Simulation summary

Task: estimate the derived from AMSET without the carriers' screening of phonons (r²SCAN's bands fitted to HSE06's, with spin-orbit coupling), and from the phonons' Boltzmann equation (r²SCAN+rVV10) result for CaSb2Te4 [R-3m].
Answer: peak figure of merit with electrons at 600 K for the lattice scaled from 300 K 0.21